Computed values

Task: estimate the HSE06 with spin–orbit coupling result for Al0.75Ga0.25N/AlN on GaN(0001) (remark: this method failed a lab check: barrier for holes).
Answer: valence band offset ΔEv (positive if lower in AlN) 0.088 eV

Q: What does r²SCAN+rVV10 give for ThNBr (2L)?
A: The interfacial work of separation is 0.396 J m-2, the shear stiffness Ks is 50.8 GPa/nm and the vdW gap between facing atomic planes is 2.145 angstrom.

Task: estimate the r²SCAN with HSE06 band edges result for crystalline Cr on amorphous HfO2 with 2 O/nm² between them (remark: a learned potential made the glass; doubtful).
Answer: EF − Ev at the interface 3.793 eV

Q: What does r²SCAN+rVV10 with HSE06 band edges give for the ZrSe2/MoSe2 vdW heterojunction?
A: The conduction band offset ΔEc (positive if lower in MoSe2) is -1.053 eV.

Q: What does r²SCAN with HSE06 band edges give for α-FeSi2 on top of Si(110), with S segregated at the interface (remark: this method failed its lab check)?
A: The Ec − EF at the interface is 0.25 eV and the EF − Ev at the interface is 0.87 eV.

Q: What does a dielectric-dependent hybrid with spin–orbit coupling give for the interface of β-Ga2O3 with β-In0.5Ga1.5O3, coherently strained to (001)-oriented β-In0.25Ga1.75O3?
A: The conduction band offset ΔEc (positive if lower in β-Ga2O3) is -0.237 eV, the theoretical bandgap of β-Ga2O3 is 4.800 eV and the theoretical bandgap of β-In0.5Ga1.5O3 is 4.559 eV.

Task: estimate the a dielectric-dependent hybrid with spin–orbit coupling result for the interface of NaTa0.75Sb0.25O3 with PbTiO3, coherently strained to (001)-oriented NaTa0.75Sb0.25O3 (remark: this method failed a lab check: barrier for electrons).
Answer: conduction band offset ΔEc (positive if lower in NaTa0.75Sb0.25O3) -0.761 eV

Task: estimate the r2SCAN result for Ag3Sb on 3C-SiC(001).
Answer: interfacial energy 1.65 J m-2

Q: What does r²SCAN+rVV10 give for Sb(0001) on a TlF(100) substrate (remark: this method failed a lab check: work of separation)?
A: The separation work is 0.30 J m-2.

Q: What does r²SCAN with HSE06 band edges give for YRh5 on top of α-Ga2O3(0001) (remark: this method failed its lab check)?
A: The Ec − EF at the interface is 0.57 eV and the EF − Ev at the interface is 4.05 eV.

Q: What does r²SCAN+rVV10 with HSE06 band edges give for the FeB(110)/ZnAl2Te4(100) interface (remark: this method failed a lab check: a barrier's change between two metals on one substrate)?
A: The Ec − EF at the interface is 1.38 eV and the EF − Ev at the interface is 0.81 eV.

Task: estimate the r²SCAN+rVV10 result for Al3Sc(111) bonded to V2O5(001) (remark: the interface didn't stay intact).
Answer: interface spacing 0.12 angstrom